Calculated properties

| compound | symmetry | method | formation energy [eV/atom] |
|---|---|---|---|
| PtCaSr₃O₆ | No. 167 | DFT (PBE) | -2.3 |
| Ti2WCoSi4 | Pm | DFT (PBEsol) | -0.5 |